DFT results

Pb<sub>2</sub>BaCs<sub>2</sub>Se<sub>4</sub> (C2/m)
functional: r2SCAN+rVV10
mean Cs Bader volume: 39.3 Å³
mean Ba Bader volume: 27.6 Å³
mean Pb Bader volume: 29.8 Å³
mean Se Bader volume: 42.1 Å³

RbGdSe2 (R-3m)
functional: r2SCAN+rVV10
mean Rb Bader volume: 28.2 Å³
mean Gd Bader volume: 17.7 Å³
mean Se Bader volume: 38.5 Å³

NiCoMn<sub>6</sub> (P4/mmm)
functional: r²SCAN
mean Mn Bader volume: 12.3 Å³
mean Co Bader volume: 13.9 Å³
mean Ni Bader volume: 14.0 Å³

Ca3Au7Ge4 (C2/m)
functional: r²SCAN
mean Ca Bader volume: 13.6 Å³
mean Au Bader volume: 24.0 Å³
mean Ge Bader volume: 18.2 Å³

La4CO3 (P2/c)
functional: r²SCAN
mean La Bader volume: 20.9 Å³
mean C Bader volume: 18.6 Å³
mean O Bader volume: 14.2 Å³

Cu<sub>4</sub>Sr<sub>3</sub>KCl<sub>12</sub> (R32)
functional: r2SCAN+U+rVV10
mean K Bader volume: 23.0 Å³
mean Sr Bader volume: 19.1 Å³
mean Cu Bader volume: 18.8 Å³
mean Cl Bader volume: 35.9 Å³

fluorcaphite (SrCa<sub>4</sub>P<sub>3</sub>O<sub>12</sub>F)
functional: r²SCAN
mean Sr Bader volume: 15.5 Å³
mean Ca Bader volume: 11.9 Å³
mean P Bader volume: 2.8 Å³
mean O Bader volume: 14.9 Å³
mean F Bader volume: 17.1 Å³

ZnPtPdZr (F-43m)
functional: r²SCAN
mean Zr Bader volume: 12.4 Å³
mean Pd Bader volume: 18.4 Å³
mean Pt Bader volume: 22.2 Å³
mean Zn Bader volume: 12.5 Å³

PtPd<sub>5</sub>Mn<sub>4</sub> (C2/m)
functional: r²SCAN
mean Mn Bader volume: 11.0 Å³
mean Pd Bader volume: 16.9 Å³
mean Pt Bader volume: 19.4 Å³

LaBr<sub>2</sub>F (R3m)
functional: r2SCAN+rVV10
mean La Bader volume: 19.3 Å³
mean Br Bader volume: 37.4 Å³
mean F Bader volume: 12.1 Å³

InPd<sub>3</sub>Ba<sub>2</sub> (R-3m)
functional: r²SCAN
mean Ba Bader volume: 24.7 Å³
mean Pd Bader volume: 23.5 Å³
mean In Bader volume: 22.2 Å³

Pt<sub>3</sub>PdV<sub>12</sub> (Pmmm)
functional: r²SCAN
mean V Bader volume: 11.0 Å³
mean Pd Bader volume: 20.2 Å³
mean Pt Bader volume: 22.6 Å³